Calculated properties

Task: estimate the DFT-r2SCAN result for Hf3Pt2CuIn2Sb [I-4m2].
Answer: ΔH_f -0.75 eV per atom

Task: estimate the DFT-r2SCAN result for the (102) face of Nb4WSiB2 [I4/mcm].
Answer: specific surface energy 3.06 J m⁻²

Task: estimate the DFT-r2SCAN result for CuMnS2 [C2/m].
Answer: crystallographic density D_x 4.86 g cm⁻³, E_compound − E_competing phases 76 meV/atom, atomisation energy per atom 3.89 eV per atom and electronic density of states at the Fermi level N(E_F) 0.24 per eV per atom

Q: What does DFT-HSE06 give for Ge3Sb4O12 [I-43d]?
A: The atomic volume is 15.8 Å3/atom.

Task: estimate the DFT-r2SCAN result for Y2Hf2CuTe2 [I4/mmm].
Answer: atomic volume 23.6 Å3/atom

Q: What does DFT-r2SCAN give for KLaCu2Sb2S6 [Pmn21]?
A: The bulk modulus is 34 GPa.

Q: What does r2SCAN+U give for AcCuO3 [Pm-3m]?
A: The ΔH_f is -2.28 eV per atom.

Task: estimate the r2SCAN+U, at the ground state's structure result for orthorhombic Gd2Si2O7 [Pnma].
Answer: estimated energy of the trivalent cerium 5d state below the bottom of the conduction band 0.70 eV

Task: estimate the r2SCAN+rVV10 result for LiGe [P42/n].
Answer: calculated band gap 0.00 eV

Task: estimate the DFT-r2SCAN result for Cs2Ca4SiAs2 [I4/mmm].
Answer: ΔH_f -0.88 eV per atom

Task: estimate the DFT-r2SCAN result for IrCu [P-3m1] (NSP calculation).
Answer: crystallographic density D_x 16.20 g cm⁻³, atomisation energy per atom 5.45 eV per atom and electronic density of states at the Fermi level N(E_F) 0.626 per eV per atom

Task: estimate the DFT-HSE06 result for PbLa6HfO12 [R-3].
Answer: calculated band gap 4.03 eV